{"compound": "ZrRu3B", "space_group": "Pm-3m", "method": "hybrid DFT (HSE06)", "density of electronic states g(E) within roughly 0.2 eV on either side of the Fermi level [states/eV per atom]": 0.280}
{"compound": "ordered Sc₂Si₁.₅Ge₀.₅O₇", "space_group": "Pm, #6", "method": "r2SCAN+rVV10", "V/N [Å3/atom]": 11}
{"compound": "AlZnPdRh", "space_group": "P4mm, #99", "method": "DFT (PBEsol)", "V/N [Å3/atom]": 13}
{"compound": "AlNaS₂", "space_group": "P3̄m1, #164", "method": "rSCAN", "V/N [Å3/atom]": 18}
{"compound": "Ir₈Mn", "space_group": "I4/mmm, #139", "method": "DFT (r2SCAN)", "remark": "without LO-TO splitting", "highest optical phonon frequency at Γ [1/cm]": 232}
{"compound": "ZnLi₂GeS₄", "space_group": "I4̄2m, #121", "method": "DFT (r2SCAN)", "remark": "without LO-TO splitting", "highest optical phonon frequency at Γ [1/cm]": 401}
{"compound": "MgGa2GeN4", "space_group": "I-42m", "system": "-1.5% uniaxial strain along [001]", "method": "RS-DDH", "calculated E_g [eV]": 3.7}
{"compound": "Ru2Pt", "space_group": "P-62m", "method": "DFT (r2SCAN)", "remark": "doubtful", "basal-plane Drude plasma energy ħω_p [eV]": 5.512}